Calculated properties

| compound | symmetry | functional | remark | highest polar longitudinal frequency [cm-1] | measured |
|---|---|---|---|---|---|
| Cu2NiF6 | C2/m | r²SCAN+U and HSE06 | - | 591 | - |
| Sr3Fe2TeO9 | P-3c1 | r²SCAN+U and HSE06 | has imaginary modes | 767 | - |
| Li6TeO6 | R-3 | DFT (r2SCAN) | - | 768 | - |
| CaMnF6 | R-3 | r²SCAN+U and HSE06 | - | 721 | - |
| Ta3SBr7 | Cm | r²SCAN and r²SCAN+rVV10 | - | 424 | - |
| Ba2HfO2S2 | I4/mmm | DFT (r2SCAN) | - | 453 | - |
| TmCrO3 | Pnma | r²SCAN+U and HSE06 | - | 738 | - |
| half-Heusler HfCoBi | F-43m | DFT (r2SCAN) | - | 264 | - |
| Mg3Ta2O8 | C2/c | DFT (r2SCAN) | - | 841 | - |
| Sr2YAlS5 | Cmc21 | DFT (r2SCAN) | - | 519 | - |
| olivine-type NaHoGeO4 | - | DFT (r2SCAN) | - | 859 | - |
| SrZr3O4F6 | Fm-3m | DFT (r2SCAN) | - | 665 | - |
| KZn2(BO3)Br2 | R32 | DFT (r2SCAN) | - | 1318 | - |
| KMgP | P4/nmm | DFT (r2SCAN) | - | 365 | - |
| La2CoGaO6 | R-3 | r²SCAN+U | - | 686 | - |
| AgFeV2O7 | P-1 | r²SCAN+U and HSE06 | - | 1046 | - |
| AgCr(SO4)2 | C2/m | r²SCAN+U and HSE06 | - | 1285 | - |
| La3AlCrS7 | P21 | r²SCAN and PBEsol+U | - | 490 | - |
| forsterite (Mg2SiO4) | Pnma | DFT (r2SCAN) | - | 1076 | - |
| Sr6ScGa(BO3)6 | R-3 | DFT (r2SCAN) | - | 1346 | - |
| BiCdS2Cl | Pnma | DFT (r2SCAN) | - | 315 | - |
| Ag2SnTeS2 | Imm2 | r²SCAN and r²SCAN+rVV10 | - | 368 | - |
| 2H-AlN | - | DFT (r2SCAN) | - | 924 | zone-centre LO phonon = 916 cm⁻¹ |
| KSmGeSe4 | P21 | r²SCAN and r²SCAN+rVV10 | - | 317 | - |